DFT results

Task: estimate the HSE06+D3 result for Heusler Ni2VSn (Fm-3m).
Answer: heat of formation -0.4 eV per atom